Computed values

Formula, Case, Functional, Principal component of A(¹⁴N) with the smallest absolute value [MHz], ¹⁴N principal hyperfine coupling constant (middle by magnitude) [MHz], Largest-magnitude principal value of the ¹⁴N hyperfine tensor [MHz], Core polarisation term of the ¹⁴N isotropic HFCC [MHz]
AlN, "Li_{Al}–Sc_{Al} complex, charge -1, spin 1/2, about Cs symmetry, nucleus: N with 4 Al at 1.89 to 1.91 Å, 2.89 Å from the atom with the most spin, mean of 2 alike", DFT-HSE06, 1.31, 1.36, 8.38, -2.18